First-principles data

| Formula | Symmetry | Functional | Mean distance between the chromium site and the 5 closest atoms [Å] |
|---|---|---|---|
| WCr3O12 | #6 | rev-vdW-DF2 | 1.812 |